First-principles data

| compound | symmetry | method | density of states within about 0.2 eV of the Fermi level [states/eV per atom] | mean Fermi velocity [10⁵ m/s] |
|---|---|---|---|---|
| TaVRe2 | P2/m | r2SCAN | 0.519 | 5.792 |
| cubic PtGe | F-43m | rSCAN | 0.409 | 9.862 |